Calculated properties

Q: What does finite-field PBEsol give for those unreacted N-H bonds that were held in place (17 per cell) around the step N-HfCl3* + N2H4 → N-HfCl2(NHNH2)* + HCl (earlier: HfCl4 binds at N-H and loses Cl as HCl) on β-Si₃N₄(0001) with 6.0 NH₂/nm² and 6.0 NH/nm² (1.5 nm² surface cell) (remark: not checked against measurements; each bond is taken as a local mode)?
A: The integrated molar absorption coefficient summed over their IR stretching bands (before the step, field normal to the surface) is 125 km/mol.

Task: estimate the finite-field PBEsol result for those unreacted O-H bonds that were held in place (3 per cell) around the step O-SiMe3* + MoO2Cl2 → O-MoO2Cl* + SiMe3Cl (earlier: SiMe3(NMe2) binds at O-H and loses NMe2 as HNMe2) on (101)-oriented alpha-cristobalite SiO₂ with 4.9 Q3 Si-OH surface sites per nm² (1.6 nm² surface cell) (remark: not checked against measurements; the product may have lower forms; each bond is taken as a local mode).
Answer: total infrared stretching intensity after the reaction step, polarised perpendicular to the surface 30 km/mol

Task: estimate the finite-field PBEsol result for those unreacted Si-H bonds that were held in place (9 per cell) around the step Si-H* + SiMe3(NMe2) → Si-SiMe3* + HNMe2 on Si(110), with one H on each top Si atom (1.3 nm² cell) (remark: not checked against measurements; the product may have lower forms; each bond is taken as a local mode).
Answer: total infrared stretching intensity after the reaction step, polarised perpendicular to the surface 57 km/mol

Q: What does finite-field PBEsol give for those unreacted O-H bonds that were held in place (1 per cell) around the step O-H* + O-HfCl3* → (O)2HfCl2* + HCl (earlier: HfCl4 binds at O-H and loses Cl as HCl) on amorphous HfO₂ with a surface OH density of 6.7 nm⁻² (1.2 nm² surface cell) (remark: not checked against measurements; one small patch, and a learned potential made the glass; the product may have lower forms; each bond is taken as a local mode)?
A: The total infrared stretching intensity after the reaction step, polarised perpendicular to the surface is 46 km/mol.

Task: estimate the finite-field PBEsol result for those unreacted O-H bonds that were held in place (15 per cell) around the step O-H* + HfBr4 → O-HfBr3* + HBr on hydroxylated α-Al2O3(0001), with 15.3 bridging OH per nm² (1.4 nm² cell) (remark: not checked against measurements; each bond is taken as a local mode).
Answer: integrated molar absorption coefficient summed over their IR stretching bands (before the step, field normal to the surface) 89 km/mol